| Formula | Space group | Theory | Remark | Heat of formation [eV per atom] |
|---|---|---|---|---|
| Nb₅Fe | C2/m, #12 | PET-OMat-S (machine-learned potential) | - | 0.02 |
| ordered ZnSe₀.₂₅S₀.₇₅ | Cm, #8 | DFT (LDA) | doubtful: it includes the strain energy of another functional's geometry | -0.82 |
| Be₆Hg₂MgZn₃Te₁₂ | Cm, #8 | DFT-r2SCAN | - | -0.42 |
| SrRhPdP2 | I-4m2 | DFT-r2SCAN | - | -0.90 |
| Zn₂Ge₂Sb₃P | C2, #5 | DFT-r2SCAN | - | -0.08 |
| Mn₂Fe | C2/m, #12 | MACE-MPA-0 (machine-learned potential) | - | -0.03 |
| ordered In₂S₁.₅Se₁.₅ | C2, #5 | DFT-r2SCAN | - | -0.70 |
| SrCF | C2/m | DFT-HSE06 | - | -2.06 |
| Ag2Cu2Al | P3m1 | r²SCAN+D3(BJ) | doubtful: it includes the strain energy of another functional's geometry | 0.05 |
| Mg₃Zn₃S₄Se₂ | P3m1, #156 | DFT-HSE06 | - | -1.21 |
| ordered Sn₀.₆Ge₀.₄ | Imma, #74 | DFT-PBEsol | - | 0.06 |
| TiNbAu₈ | P4/m, #83 | DFT-HSE06 | - | -0.17 |